Simulation summary

We ran harmonic transition-state theory on optB88-vdW//rev-vdW-DF2 on the reaction Si3H8* → SiH3SiH2SiH2* + H* on Si-terminated tetragonal MoSi2(112) precovered with 9.7 CO per nm² (1.24 nm² cell) (remark: the same calculation in rev-vdW-DF2 missed its lab check on clean surfaces' barriers; the surface itself rearranges; the layer rearranges into a lower form than its reference; the layer has a lower arrangement that the search missed; counts from the reactant's rearranged layer; the top may be too high, as its layer is in a higher form than the reactant's; may include a further rebuilding of the surface) and found that its log10 of the forward rate constant in s⁻¹ at 200 °C is -6.4, its log10 of the forward rate constant in s⁻¹ at 300 °C is -3.1 and its log10 of the forward rate constant in s⁻¹ at 400 °C is -0.8. When CH₃NCH(ads) → CH₃N(ads) + CH(ads) on NiAl(100) with Al termination is calculated with harmonic transition-state theory on optB88-vdW//rev-vdW-DF2 (remark: the same calculation in rev-vdW-DF2 missed its lab check on barriers), the log10 of the forward rate constant in s⁻¹ at 200 °C is 2.7, the log10 of the forward rate constant in s⁻¹ at 300 °C is 4.7, the log10 of the forward rate constant in s⁻¹ at 400 °C is 6.1 and the log10 of the reverse rate coefficient in s⁻¹ per surface site at 300 °C, for unit coverages of the reacting species is 2.4. We ran harmonic transition-state theory on optB88-vdW//rev-vdW-DF2 on the reaction Ru(acac)2(CO)2* + O* → Ru(CH3C(O)CHC(CH2)O)(acac)(CO)2* + OH* on Ru(0001) precovered with 7.5 O per nm² (1.59 nm² cell, acac: acetylacetonate) (remark: the same calculation in rev-vdW-DF2 missed its lab check on clean surfaces' barriers; may be too fast, as any rise to the separated fragments isn't counted) and found that its log10 of the forward rate constant in site⁻¹ s⁻¹ at 200 °C and unit coverages is 2.3, its log10 of the forward rate constant in site⁻¹ s⁻¹ at 300 °C and unit coverages is 4.1 and its log10 of the forward rate constant in site⁻¹ s⁻¹ at 400 °C and unit coverages is 5.4. When the transfer of one chlorine atom from Al(CH₃)Cl₂* to the surface, leaving Al(CH₃)Cl*, on Al/Co-terminated CoAl(110) at an initial coverage of 13.2 Al* per nm² (0.91 nm² of surface per periodic cell) is calculated with harmonic transition-state theory on optB88-vdW//rev-vdW-DF2 (remark: the same calculation in rev-vdW-DF2 missed its lab check on clean surfaces' barriers; a bond is so stretched that an adsorbate may be little more than its pieces; the saddle has no imaginary mode on a rigid slab; may be too fast, as any rise to the separated fragments isn't counted; a reactant or product has no intact minimum; further bonds break past the saddle), the log10 of the forward rate constant in s⁻¹ at 200 °C is 8.5, the log10 of the forward rate constant in s⁻¹ at 300 °C is 9.1 and the log10 of the forward rate constant in s⁻¹ at 400 °C is 9.6. When the decomposition of adsorbed MoOCl₄ to adsorbed MoCl₄ and adsorbed O on silicon-terminated Mo₃Si(110) with 8.9 preadsorbed silicon atoms per square nanometer (1.35 nm² of surface per periodic cell) is calculated with harmonic transition-state theory on optB88-vdW//rev-vdW-DF2 (remark: the same calculation in rev-vdW-DF2 missed its lab check on clean surfaces' barriers; an adsorbed state may be short-lived; it may split as it lands; the surface itself rearranges; only an estimate, as no saddle converged; may be too fast, as any rise to the separated fragments isn't counted), the log10 of the forward rate constant in s⁻¹ at 200 °C is -1.0, the log10 of the forward rate constant in s⁻¹ at 300 °C is 1.5 and the log10 of the forward rate constant in s⁻¹ at 400 °C is 3.3. When the reaction MoH2Cp2* → MoHCp2* + H* on Si-terminated Mo5Si3(110) is calculated with harmonic transition-state theory on optB88-vdW//rev-vdW-DF2 (remark: the same calculation in rev-vdW-DF2 missed its lab check on barriers), the log10 of the forward rate constant in s⁻¹ at 200 °C is 11.9, the log10 of the forward rate constant in s⁻¹ at 300 °C is 12.2, the log10 of the forward rate constant in s⁻¹ at 400 °C is 12.5, the log10 of the reverse rate coefficient in s⁻¹ per surface site at 300 °C, for unit coverages of the reacting species is 6.2 and the log10 of the reaction probability per incident gas molecule at 300 °C is 0.0. When the reaction Rh(EtCp)* + H* → Rh* + EtCpH* on Rh(100) (EtCpH: 1-ethylcyclopentadiene) is calculated with harmonic transition-state theory on optB88-vdW//rev-vdW-DF2 (remark: the same calculation in rev-vdW-DF2 missed its lab check on barriers; the path may rise further; only an estimate, as no saddle converged), the log10 of the forward rate constant in site⁻¹ s⁻¹ at 200 °C and unit coverages is -9.1, the log10 of the forward rate constant in site⁻¹ s⁻¹ at 300 °C and unit coverages is -5.6, the log10 of the forward rate constant in site⁻¹ s⁻¹ at 400 °C and unit coverages is -3.1 and the log10 of the reverse rate coefficient in s⁻¹ per surface site at 300 °C, for unit coverages of the reacting species is 0.0. We ran harmonic transition-state theory on r2SCAN+rVV10//rev-vdW-DF2 on the reaction MoO2F2* → MoOF2* + O* on Mo(110) precovered with 10.7 NH per nm² (1.12 nm² cell) (remark: the same calculation in rev-vdW-DF2 missed its lab check on clean surfaces' barriers; the layer rearranges into a higher form than its reference, and a lower one may exist; the barrier may be too high, as the path starts above the reactants' lowest state; the saddle has no imaginary mode on a rigid slab; the saddle is mainly another motion than the bond's breaking; may be too fast, as any rise to the separated fragments isn't counted) and found that its log10 of the forward rate constant in s⁻¹ at 200 °C is 3.9, its log10 of the forward rate constant in s⁻¹ at 300 °C is 5.4 and its log10 of the forward rate constant in s⁻¹ at 400 °C is 6.5. When the dissociation of adsorbed SiH(CH₃)₃ into adsorbed Si(CH₃)₃ and H on Si-precovered Ir(111) (7.8 Si atoms per nm²) (1.03 nm² of surface per periodic cell) is calculated with harmonic transition-state theory on RPBE//rev-vdW-DF2 (remark: may be too fast, as any rise to the separated fragments isn't counted; the reactant is unbound in this method, so this means little), the log10 of the forward rate constant in s⁻¹ at 200 °C is 8.4, the log10 of the forward rate constant in s⁻¹ at 300 °C is 9.0 and the log10 of the forward rate constant in s⁻¹ at 400 °C is 9.4. When the reaction Si2Cl6* → 2 SiCl3* on Si-terminated IrSi(011) (axes b < a < c) precovered with 19.1 Ir per nm² (1.57 nm² of surface per periodic cell) is calculated with harmonic transition-state theory on rev-vdW-DF2 (remark: this method missed its lab check on clean surfaces' barriers; the surface itself rearranges; DFT didn't follow the whole path; the saddle is mainly another motion than the bond's breaking; may be too fast, as any rise to the separated fragments isn't counted), the log10 of the forward rate constant in s⁻¹ at 200 °C is 5.5, the log10 of the forward rate constant in s⁻¹ at 300 °C is 6.7 and the log10 of the forward rate constant in s⁻¹ at 400 °C is 7.6. We ran harmonic transition-state theory on RPBE//rev-vdW-DF2 on the reaction CHCHC* → CHC* + CH* on Ni-terminated δ-Ni2Si(100) (axes b < a < c) precovered with 15.3 Si per nm² (1.05 nm² of surface per periodic cell) (remark: the surface itself rearranges) and found that its log10 of the forward rate constant in s⁻¹ at 200 °C is -8.0, its log10 of the forward rate constant in s⁻¹ at 300 °C is -4.3, its log10 of the forward rate constant in s⁻¹ at 400 °C is -1.6 and its log10 of the reverse rate coefficient in s⁻¹ per surface site at 300 °C, for unit coverages of the reacting species is -5.6. We ran harmonic transition-state theory on RPBE//rev-vdW-DF2 on the reaction Al(CH3CH(CH2)CH3)2(Me-amd)* → Al(CH3CH(CH2)CH3)2* + Me-amd* on Al-terminated Ni2Al3(10-11) (Me-amd: N,N'-dimethylacetamidinate) and found that its log10 of the forward rate constant in s⁻¹ at 200 °C is 12.3, its log10 of the forward rate constant in s⁻¹ at 300 °C is 12.7, its log10 of the forward rate constant in s⁻¹ at 400 °C is 13.0, its log10 of the reverse rate coefficient in s⁻¹ per surface site at 300 °C, for unit coverages of the reacting species is 3.8 and its log10 of the reaction probability per incident gas molecule at 300 °C is -7.0. We ran harmonic transition-state theory on rev-vdW-DF2 on the reaction NiCp(NO)* → Ni(cyclo[CCHCHCHCH])(NO)* + H* on Si-terminated NiSi2(111) precovered with 5.2 I per nm² (1.15 nm² cell) (remark: this method missed its lab check on clean surfaces' barriers; an adsorbed state may be short-lived; may be too fast, as any rise to the separated fragments isn't counted) and found that its log10 of the forward rate constant in s⁻¹ at 200 °C is 1.8, its log10 of the forward rate constant in s⁻¹ at 300 °C is 3.9 and its log10 of the forward rate constant in s⁻¹ at 400 °C is 5.4. When the surface reaction C5H5* + O* → cyclo[CCHCHCHCH]* + OH* over Pt(111) is calculated with harmonic transition-state theory on r2SCAN+rVV10//rev-vdW-DF2 (remark: the same calculation in rev-vdW-DF2 missed its lab check on barriers), the log10 of the forward rate constant in site⁻¹ s⁻¹ at 200 °C and unit coverages is -4.5, the log10 of the forward rate constant in site⁻¹ s⁻¹ at 300 °C and unit coverages is -1.4, the log10 of the forward rate constant in site⁻¹ s⁻¹ at 400 °C and unit coverages is 0.8 and the log10 of the reverse rate coefficient in s⁻¹ per surface site at 300 °C, for unit coverages of the reacting species is 5.0. We ran harmonic transition-state theory on optB88-vdW//rev-vdW-DF2 on the decomposition of chemisorbed or physisorbed CH₃CH(CH₂)CH₃ to surface-bound CH₃C(CH₂)CH₃ and H on Al/Ru-terminated RuAl(110) (remark: the same calculation in rev-vdW-DF2 missed its lab check on barriers) and found that its log10 of the forward rate constant in s⁻¹ at 200 °C is 12.7, its log10 of the forward rate constant in s⁻¹ at 300 °C is 12.8, its log10 of the forward rate constant in s⁻¹ at 400 °C is 12.9 and its log10 of the reverse rate coefficient in s⁻¹ per surface site at 300 °C, for unit coverages of the reacting species is 8.2. We ran harmonic transition-state theory on RPBE//rev-vdW-DF2 on the reaction AlH2(N(CH3)3)* → AlH2* + N(CH3)3* on Al/Cu-terminated η2-CuAl(001) (axes b < c < a) and found that its log10 of the forward rate constant in s⁻¹ at 200 °C is 6.9, its log10 of the forward rate constant in s⁻¹ at 300 °C is 8.2, its log10 of the forward rate constant in s⁻¹ at 400 °C is 9.0 and its log10 of the reverse rate coefficient in s⁻¹ per surface site at 300 °C, for unit coverages of the reacting species is 9.1.